Formula & Space group & System & Method & Remark & Result & measured \\
\hline
Ca2IrCuN & P4/mmm & Sn substituting for Ir, 1 in 6 & r2SCAN meta-GGA & - & lattice parameter a 4.956 Å; c-axis lattice parameter 3.877 Å; mean dopant-site bond length (CN = 2) 2.239 Å; volume change per atom 2.372 % & - \\
monoclinic Fe$_3$CoNi$_6$(010) surface & P2$_1$/m, no. 11 & 8.0 Å film & HSE06 hybrid DFT & - & work function 4.20 eV & - \\
triclinic Ti$_5$TaC$_5$ & P$\bar{1}$, no. 2 & neutral Ta-on-Ti antisite defect (site 2 of 3), 33-atom cell & HSE06 hybrid DFT & doubtful: the average over energy may be far from the value at the Fermi level itself, and can even change the other way & density of electronic states g(E) within roughly 0.4 eV on either side of the Fermi level 0.281 states/eV per atom & - \\
hexagonal Ti$_2$NSb(11$\bar{2}$0) surface & P6$_3$/mmc, no. 194 & 8.0 Å film & BEEF-vdW & - & density of electronic states g(E) within roughly 0.2 eV on either side of the Fermi level 0.699 states/eV per atom & - \\
Al & - & (0001)-cut slab, about 14 Å thick, with Ti for the outermost Al & PBEsol+SOC & - & net magnetization 0.28 Bohr magnetons per atom & - \\
SrGaAlSe4 & P4/nbm & (100) surface, 15.3 Å film & HISS & - & theoretical band gap E$_g$ 3.39 eV & - \\
monoclinic FePd$_8$Cu$_2$ & C2/m, no. 12 & - & N12 & - & density of electronic states g(E) within roughly 0.4 eV on either side of the Fermi level 1.042 states/eV per atom; spin polarization P close to the Fermi level -23.46 %; largest atomic spin magnetic moment 3.162 μB & - \\
tetragonal RhNiP(100) surface & P4/nmm, no. 129 & 3.5 Å film & DFT (PBEsol) & - & density of electronic states g(E) within roughly 0.2 eV on either side of the Fermi level 0.466 states/eV per atom & - \\
rhombohedral AmSb & R$\bar{3}$m, no. 166 & Sb-site Cd, 1 in 14 & DFT (PBEsol) & doubtful & ΔE$_{sub}$ 1.97 eV & - \\
trigonal PtNiAgAl$_3$(11$\bar{2}$0) surface & P3m1, no. 156 & 5.8 Å film & DFT (PBEsol) & - & density of electronic states g(E) within roughly 0.2 eV on either side of the Fermi level 0.420 states/eV per atom & - \\
CoPtNi2 & I-4m2 & neutral Co vacancy, 32-atom cell, from the pure elements & DFT (PBEsol) & - & formation energy E$_f$ 1.61 eV & - \\
PtSi3As2 & P1 & Ge substituting for Si (site 1 of 6), 1 in 18 & PET-OMat-S (machine-learned potential) & - & ΔE$_{sub}$ 0.19 eV & - \\
monoclinic Hf$_3$PtS$_8$ & P2/m, no. 10 & - & r2SCAN+D3(BJ) & - & average spacing between adjacent layers 5.884 Å & - \\
Ti3Rh2In3 & P-62m & neutral In-on-Ti antisite, 24-atom cell & HSE12s & - & density of electronic states g(E) within roughly 0.4 eV on either side of the Fermi level 0.389 states/eV per atom & - \\
tetragonal Ti$_2$Mo$_2$N$_3$ & I4/mmm, no. 139 & neutral N vacancy defect (next to 2 Mo and 4 Ti), 35-atom cell, from the pure elements & SevenNet-l3i5 (machine-learned potential) & - & formation energy E$_f$ 1.58 eV & - \\
monoclinic ordered Ga$_{0.2}$Al$_{0.8}$P$_{0.2}$Sb$_{0.8}$ & Cm, no. 8 & - & DD-r2SCANH & - & theoretical largest gap near E$_F$ 1.169 eV; theoretical HOMO-LUMO gap 1.169 eV & - \\
hexagonal Ti$_4$N$_2$PSb & P$\bar{6}$m2, no. 187 & neutral Sb vacancy defect, 32-atom cell & TM & - & density of electronic states g(E) within roughly 0.4 eV on either side of the Fermi level 0.546 states/eV per atom & - \\
monoclinic Fe$_2$Pd$_5$(001) surface & C2/c, no. 15 & 3.5 Å film & DFT (PBEsol) & - & density of electronic states g(E) within roughly 0.2 eV on either side of the Fermi level 0.915 states/eV per atom; spin polarization P close to the Fermi level -52.01 % & - \\
rhombohedral ordered GeS$_{0.4}$Se$_{0.4}$Te$_{0.2}$(11$\bar{2}$0) surface & R3m, no. 160 & 7.8 Å film & DFT (PBEsol) & - & ionisation energy 4.84 eV & - \\
tetragonal TiSn$_2$O$_6$ & P4$_2$/mnm, no. 136 & O-site Cl (site 2 of 2), 1 in 24 & HSE06 hybrid DFT & - & ΔE$_{sub}$ 3.82 eV & - \\
trigonal CaSnTeO$_6$ & P312, no. 149 & - & MACE-MPA-0+D3(BJ) (machine-learned potential) & - & shear modulus (VRH average) 52.77 GPa; E$_{VRH}$ 135.5 GPa; C$_{11}$ 235.7 GPa; C$_{12}$ 109.0 GPa; C$_{13}$ 58.64 GPa; C$_{33}$ 109.9 GPa & - \\
monoclinic ordered SrPdSi$_{1.5}$Ge$_{1.5}$ & C2, no. 5 & - & PET-MAD-S 1.6 (machine-learned potential) & - & E$_{form}$ -0.55 eV atom⁻¹ & - \\
tetragonal PuIr$_2$Si$_2$ & P4/nmm, no. 129 & - & DFT-LDA & not the ground state & density of electronic states g(E) within roughly 0.4 eV on either side of the Fermi level 1.701 states/eV per atom; spin polarization P close to the Fermi level 70.97 %; largest atomic spin magnetic moment 4.833 μB & - \\
Mn$_2$Fe$_3$Al$_4$ & - & (10$\bar{1}$0)-cut slab, about 14 Å thick (on the ordered crystal's own axes), with In for the outermost Al & optB88-vdW & - & density of electronic states g(E) within roughly 0.2 eV on either side of the Fermi level 0.883 states/eV per atom; spin polarization P close to the Fermi level -28.04 %; largest atomic spin magnetic moment 3.290 μB & - \\
trigonal Mg$_4$Au$_2$Ag$_3$ & P$\bar{3}$m1, no. 164 & Ag-site Hg (14-fold site), 1 in 12 & WC & doubtful & density of electronic states g(E) within roughly 0.4 eV on either side of the Fermi level 0.261 states/eV per atom & - \\
tetragonal YAgCu & I4mm, no. 107 & Y-site Ca, 1 in 9 & r2SCAN meta-GGA & - & lattice parameter a 3.576 Å; c-axis lattice parameter 9.123 Å; mean dopant-site bond length (CN = 10) 3.009 Å; volume change per atom 0.231 % & - \\
orthorhombic AlGaTe$_5$ & Cmc2$_1$, no. 36 & - & evGW0@r2SCAN & - & theoretical band gap E$_g$ 1.44 eV & - \\
trigonal Pb$_2$SnSTe$_2$(11$\bar{2}$0) surface & P$\bar{3}$m1, no. 164 & 8.8 Å film & HSEsol & - & electron affinity 3.60 eV & - \\
rhombohedral Cu$_5$Al$_2$(0001) surface & R$\bar{3}$m, no. 166 & 14.3 Å film & r2SCAN+rVV10 & - & theoretical band gap E$_g$ 0.00 eV & - \\
rutile TiO$_2$ & - & - & MACE-MPA-0 (machine-learned potential) & - & bulk modulus 199 GPa & bulk modulus = 211 GPa (rutile) \\
tetragonal Zr$_4$WZn$_3$ & P4/mmm, no. 123 & Zn-site Ag (next to 1 W, 5 Zn and 8 Zr), 1 in 12 & r2SCAN meta-GGA & - & lattice parameter a 3.372 Å; c-axis lattice parameter 13.17 Å; mean dopant-site bond length (CN = 14) 3.120 Å; volume change per atom 0.572 % & - \\
Mg2ZnTe3 & Cc & (010) surface, 6.7 Å film & r2SCAN meta-GGA & - & electron affinity 3.49 eV & - \\